Simulation summary

We ran optB88-vdW//r2SCAN+rVV10 on the reaction Ru(dmbd)(CO)3 → Ru(dmbd)(CO)2* + CO (Ru(dmbd)(CO)3 = tricarbonyl(2,3-dimethylbutadiene)ruthenium) on amorphous SiO2 with a methylated surface, used as a model of SiOCH, having 2.8 Si-CH3 and 1.4 OH per square nanometer (supercell area of 1.45 nm²) (remark: r2SCAN+rVV10 missed its lab check on barriers; one patch of a glass that a learned potential made; the slab may have a lower form) and found that its activation barrier (from the adsorbed state) is 1.58 eV and its transition-state energy (relative to the separated reactants) is 0.69 eV.